Calculated properties

formula  symmetry  theory  real part of the dielectric constant at a wavelength of 633 nm  imaginary part of the dielectric function at 633 nm
monoclinic Sc$_{4}$Ni$_{2}$Zn$_{5}$  No. 10  r2SCAN  -7.5  14
tetragonal Ba$_{5}$SnGe$_{2}$  No. 140  r2SCAN  6.4  14
SbAs3  Pmmn  r2SCAN  3.1  23
rhombohedral Ti$_{5}$N$_{3}$H$_{2}$  No. 166  r2SCAN  -3.9  27
Sc4Pt2Ga5  P2/m  r2SCAN  -6.8  16
tetragonal Hf$_{3}$Ni$_{2}$Zn  No. 123  r2SCAN  -2.5  16
monoclinic Y$_{6}$SbAs$_{3}$P$_{2}$  No. 12  r2SCAN  8.1  10
orthorhombic RbAu$_{3}$Ga$_{2}$  No. 62  r2SCAN  -2.9  18
orthorhombic CaPtGeSi  No. 63  r2SCAN  -1.1  8.9
orthorhombic ordered Hf$_{0.5}$Zr$_{0.5}$Ag$_{3}$  No. 25  r2SCAN  -0.13  18
tetragonal BaSnSb$_{2}$  No. 140  r2SCAN+rVV10  18  18
trigonal Ag$_{5}$HgSbO$_{6}$  No. 163  r2SCAN  7.4  2.7
CsCl-type GdCd  -  r2SCAN  -4.1  18
orthorhombic GdPa$_{2}$O$_{6}$  No. 71  r2SCAN  4.1  0.32
trigonal AgTa$_{2}$S$_{4}$  No. 164  r2SCAN+rVV10  10  3.1
tetragonal Sc$_{2}$MgIr$_{4}$In  No. 123  r2SCAN  -9.5  20